Relaxed structures from a DFT study of the etch step (*C)3CH + F(g) → (*C)3C• + HF(g) (F• taking H) on diamond(111), with one H on each top C atom

They can include metastable forms and reference structures, such as a clean host or a free molecule. Learned potentials proposed many of the starting structures, and made any amorphous part.

A slab (C96FH32, net moment 0.5 μB), relaxed in r2SCAN+rVV10 with the first 48 atoms held:
129
Lattice="10.0616 0 0 -5.0308 8.7136 0 0 0 22.5" pbc="T T F"
H 1.258 0.726 6
H 3.773 0.726 6
H 6.288 0.726 6
H 8.804 0.726 6
H 0 2.905 6
H 2.515 2.905 6
H 5.031 2.905 6
H 7.546 2.905 6
H -1.258 5.083 6
H 1.258 5.083 6
H 3.773 5.083 6
H 6.288 5.083 6
H -2.515 7.261 6
H 0 7.261 6
H 2.515 7.261 6
H 5.031 7.261 6
C 1.258 0.726 7.101
C 3.773 0.726 7.101
C 6.288 0.726 7.101
C 8.804 0.726 7.101
C 0 2.905 7.101
C 2.515 2.905 7.101
C 5.031 2.905 7.101
C 7.546 2.905 7.101
C -1.258 5.083 7.101
C 1.258 5.083 7.101
C 3.773 5.083 7.101
C 6.288 5.083 7.101
C -2.515 7.261 7.101
C 0 7.261 7.101
C 2.515 7.261 7.101
C 5.031 7.261 7.101
C 0 0 7.615
C 2.515 0 7.615
C 5.031 0 7.615
C 7.546 0 7.615
C -1.258 2.178 7.615
C 1.258 2.178 7.615
C 3.773 2.178 7.615
C 6.288 2.178 7.615
C -2.515 4.357 7.615
C 0 4.357 7.615
C 2.515 4.357 7.615
C 5.031 4.357 7.615
C -3.773 6.535 7.615
C -1.258 6.535 7.615
C 1.258 6.535 7.615
C 3.773 6.535 7.615
C -1.255 2.178 9.152
C 1.26 2.177 9.152
C 3.775 2.177 9.153
C 6.29 2.177 9.154
C -2.513 4.356 9.153
C 0.002 4.356 9.152
C 2.517 4.355 9.152
C 5.033 4.356 9.154
C -3.771 6.534 9.153
C -1.256 6.533 9.153
C 1.259 6.534 9.152
C 3.775 6.534 9.153
C -5.029 8.713 9.153
C -2.513 8.712 9.154
C 0.002 8.712 9.153
C 2.517 8.712 9.154
C -0.004 1.455 9.671
C 2.511 1.455 9.671
C 5.027 1.454 9.671
C 7.543 1.455 9.671
C -1.262 3.633 9.67
C 1.253 3.633 9.67
C 3.769 3.633 9.671
C 6.285 3.633 9.671
C -2.519 5.811 9.671
C -0.004 5.811 9.67
C 2.511 5.811 9.671
C 5.027 5.811 9.671
C -3.777 7.99 9.671
C -1.262 7.989 9.671
C 1.254 7.989 9.671
C 3.769 7.99 9.671
C -0.001 1.457 11.215
C 2.513 1.454 11.215
C 5.03 1.453 11.215
C 7.546 1.454 11.215
C -1.255 3.633 11.21
C 1.254 3.633 11.21
C 3.77 3.631 11.215
C 6.289 3.632 11.215
C -2.513 5.807 11.215
C -0.001 5.805 11.21
C 2.511 5.807 11.214
C 5.03 5.809 11.215
C -3.774 7.988 11.215
C -1.258 7.986 11.215
C 1.256 7.986 11.215
C 3.771 7.988 11.215
C 1.251 0.731 11.706
C 3.767 0.729 11.706
C 6.283 0.729 11.705
C 8.799 0.731 11.706
C -0.006 2.91 11.71
C 2.506 2.91 11.707
C 5.025 2.909 11.705
C 7.545 2.911 11.707
C -1.262 5.086 11.71
C 1.25 5.085 11.71
C 3.766 5.086 11.706
C 6.284 5.087 11.706
C -2.521 7.263 11.706
C -0.006 7.26 11.707
C 2.509 7.263 11.706
C 5.025 7.265 11.705
H 1.25 0.735 12.807
H 3.768 0.729 12.807
H 6.285 0.728 12.807
H 8.801 0.735 12.807
H 2.492 2.919 12.807
H 5.026 2.909 12.806
H 7.561 2.919 12.807
H -0.005 2.964 12.812
H -1.215 5.058 12.812
H 1.204 5.058 12.811
H 3.761 5.085 12.807
H 6.29 5.085 12.807
H -0.005 7.242 12.807
H -2.517 7.259 12.807
H 2.506 7.259 12.807
H 5.026 7.265 12.806
F -0.002 4.358 14.217

A slab (C96FH32, net moment 0.5 μB), relaxed in r2SCAN+rVV10 with the first 48 atoms held:
129
Lattice="10.0616 0 0 -5.0308 8.7136 0 0 0 22.5" pbc="T T F"
H 1.258 0.726 6
H 3.773 0.726 6
H 6.288 0.726 6
H 8.804 0.726 6
H 0 2.905 6
H 2.515 2.905 6
H 5.031 2.905 6
H 7.546 2.905 6
H -1.258 5.083 6
H 1.258 5.083 6
H 3.773 5.083 6
H 6.288 5.083 6
H -2.515 7.261 6
H 0 7.261 6
H 2.515 7.261 6
H 5.031 7.261 6
C 1.258 0.726 7.101
C 3.773 0.726 7.101
C 6.288 0.726 7.101
C 8.804 0.726 7.101
C 0 2.905 7.101
C 2.515 2.905 7.101
C 5.031 2.905 7.101
C 7.546 2.905 7.101
C -1.258 5.083 7.101
C 1.258 5.083 7.101
C 3.773 5.083 7.101
C 6.288 5.083 7.101
C -2.515 7.261 7.101
C 0 7.261 7.101
C 2.515 7.261 7.101
C 5.031 7.261 7.101
C 0 0 7.615
C 2.515 0 7.615
C 5.031 0 7.615
C 7.546 0 7.615
C -1.258 2.178 7.615
C 1.258 2.178 7.615
C 3.773 2.178 7.615
C 6.288 2.178 7.615
C -2.515 4.357 7.615
C 0 4.357 7.615
C 2.515 4.357 7.615
C 5.031 4.357 7.615
C -3.773 6.535 7.615
C -1.258 6.535 7.615
C 1.258 6.535 7.615
C 3.773 6.535 7.615
C -1.256 2.177 9.153
C 1.26 2.178 9.152
C 3.775 2.178 9.152
C 6.29 2.177 9.153
C -2.514 4.356 9.153
C 0.002 4.356 9.153
C 2.517 4.356 9.152
C 5.032 4.356 9.152
C -3.771 6.534 9.153
C -1.256 6.534 9.153
C 1.26 6.534 9.153
C 3.775 6.534 9.152
C -5.029 8.713 9.153
C -2.514 8.713 9.153
C 0.002 8.713 9.153
C 2.517 8.712 9.153
C -0.003 1.455 9.671
C 2.511 1.455 9.671
C 5.026 1.455 9.671
C 7.542 1.454 9.671
C -1.261 3.633 9.671
C 1.254 3.633 9.67
C 3.769 3.633 9.67
C 6.284 3.633 9.671
C -2.519 5.811 9.671
C -0.004 5.811 9.671
C 2.511 5.811 9.67
C 5.027 5.811 9.671
C -3.777 7.99 9.671
C -1.262 7.99 9.671
C 1.254 7.989 9.671
C 3.769 7.989 9.671
C 0 1.455 11.215
C 2.514 1.457 11.214
C 5.029 1.454 11.215
C 7.545 1.453 11.214
C -1.257 3.632 11.215
C 1.26 3.633 11.21
C 3.769 3.632 11.21
C 6.285 3.631 11.215
C -2.517 5.809 11.215
C 0.003 5.808 11.215
C 2.514 5.805 11.211
C 5.026 5.807 11.214
C -3.775 7.989 11.215
C -1.258 7.989 11.215
C 1.257 7.986 11.215
C 3.771 7.986 11.215
C 1.253 0.731 11.706
C 3.766 0.731 11.706
C 6.282 0.729 11.705
C 8.799 0.729 11.705
C -0.002 2.911 11.707
C 2.509 2.91 11.709
C 5.021 2.91 11.707
C 7.541 2.909 11.705
C -1.262 5.087 11.706
C 1.253 5.085 11.71
C 3.765 5.085 11.71
C 6.281 5.086 11.706
C -2.521 7.265 11.705
C -0.005 7.263 11.706
C 2.509 7.26 11.707
C 5.024 7.263 11.706
H 1.257 0.738 12.807
H 3.764 0.737 12.807
H 6.283 0.728 12.806
H 8.799 0.728 12.806
H 0.014 2.919 12.807
H 5.007 2.918 12.806
H 7.541 2.909 12.806
H 2.509 2.965 12.813
H -1.255 5.085 12.807
H 1.298 5.056 12.812
H 3.722 5.056 12.812
H 6.274 5.085 12.807
H 2.51 7.245 12.807
H -2.521 7.264 12.806
H 0 7.258 12.807
H 5.021 7.258 12.807
F 2.501 4.283 14.213
